DFT results

According to TASK on r2SCAN geometries, Hf-doped InGaZnO4 (R3m, 25% of Zn sites substituted, 3.1×10²¹ cm⁻³) (Ga/Zn layer-ordered crystal, periodic neutral dopants, pristine r2SCAN cell, no SOC) (remark: not checked against measurements) has a Fermi level above the conduction band edge (undoped host with as many electrons in rigid bands) of 2.621 eV and a density of states at the Fermi level (undoped host with as many electrons in rigid bands) of 5.4e+21 per eV per cm³. According to TASK on r2SCAN geometries, 3C-SiC (F-43m) with As on 6.25% of the C sites (3.0×10²¹ cm⁻³) (periodic array of neutral dopants, at the undoped r2SCAN lattice, no spin-orbit coupling) (remark: not checked against measurements) has a Fermi level above the conduction band edge (undoped host with as many electrons in jellium) of 1.040 eV. According to LAK on r2SCAN geometries, As-doped 3C-SiC (F-43m) with 3.7% of the C sites substituted (1.8×10²¹ cm⁻³) (periodically repeated neutral dopants, lattice constants fixed at the undoped r2SCAN values, no SOC) (remark: not checked against measurements) has a Fermi level above the conduction band edge of 0.653 eV. At the TASK on r2SCAN geometries level, β-phase Ga2O3 (C2/m) at a doping level of 3.2×10²¹ cm⁻³ (Br substituting for 5.56% of the O atoms) (periodic array of neutral dopants, site beside 3 Ga (1 of them tetrahedral), at the undoped r2SCAN lattice, no spin-orbit coupling) (remark: not checked against measurements; forms that distort the whole host were lower) shows a Fermi level above the conduction band edge (undoped host with as many electrons in rigid bands) of 1.813 eV and a density of states at the Fermi level (undoped host with as many electrons in rigid bands) of 3.6e+21 per eV per cm³. According to LAK on r2SCAN geometries, Sb-substituted SnO2 (P42/mnm, Sn-site dopant fraction x = 4.17%, N_Sb = 1.1×10²¹ cm⁻³) (periodically repeated neutral dopants, lattice constants fixed at the undoped r2SCAN values, no SOC) (remark: not checked against measurements) has a Fermi level above the conduction band edge (undoped host with as many electrons in jellium) of 1.253 eV. According to DFT-r2SCAN, Sb-doped InGaZnO4 (R3m, 11.1% of Zn sites substituted, 1.4×10²¹ cm⁻³) (Ga/Zn layer-ordered crystal, periodic neutral dopants, pristine r2SCAN cell, no SOC) (remark: not checked against measurements) has a Fermi level above the conduction band edge of 0.835 eV. At the TASK on r2SCAN geometries level, Zn-site-doped ZnO (P63mc, [Zr]/([Zr]+[Zn]) = 6.25%, N_Zr = 2.6×10²¹ cm⁻³) (periodically repeated neutral dopants, lattice constants fixed at the undoped r2SCAN values, no SOC) (remark: not checked against measurements) shows a Fermi level above the conduction band edge of 2.276 eV. According to TASK on r2SCAN geometries, R3m InGaZnO4 with Zr substituted for 4% of the Ga atoms (4.9×10²⁰ cm⁻³) (Ga/Zn layer-ordered crystal, periodic neutral dopants, pristine r2SCAN cell, no SOC) (remark: not checked against measurements) has a Fermi level above the conduction band edge of 0.703 eV. At the TASK on r2SCAN geometries level, Zn-site-doped ZnO (P63mc, [Lu]/([Lu]+[Zn]) = 2.78%, N_Lu = 1.2×10²¹ cm⁻³) (periodically repeated neutral dopants, lattice constants fixed at the undoped r2SCAN values, no SOC) (remark: not checked against measurements) shows a Fermi level above the conduction band edge (undoped host with as many electrons in rigid bands) of 1.139 eV and a density of states at the Fermi level (undoped host with as many electrons in rigid bands) of 2e+21 per eV per cm³. At the DFT-r2SCAN level, R3m InGaZnO4 with Si substituted for 6.25% of the Zn atoms (7.7×10²⁰ cm⁻³) (layered Ga/Zn ordering, periodically repeated neutral impurities of C_s symmetry, r2SCAN lattice of the pure host crystal, spin-orbit coupling not included) (remark: not checked against measurements) shows a Fermi level above the conduction band edge (undoped host with as many electrons in rigid bands) of 1.415 eV and a density of states at the Fermi level (undoped host with as many electrons in rigid bands) of 2.2e+21 per eV per cm³. At the TASK on r2SCAN geometries level, arsenic-doped Si3Ge (P-4m2) containing 1.9×10²⁰ cm⁻³ of substitutional As_Ge (1.56% of that sublattice) (ordered alloy, neutral dopants in a periodic supercell, undoped r2SCAN lattice parameters, without SOC) (remark: not checked against measurements; the sampled k-points may miss some valleys) shows a Fermi level above the conduction band edge of 0.271 eV. According to DFT-r2SCAN, arsenic-doped Si3Ge (P-4m2) containing 3.8×10²⁰ cm⁻³ of substitutional As_Ge (3.12% of that sublattice) (ordered alloy, neutral dopants in a periodic supercell, undoped r2SCAN lattice parameters, without SOC) (remark: not checked against measurements; the sampled k-points may miss some valleys) has a Fermi level above the conduction band edge (undoped host with as many electrons in jellium) of 0.298 eV.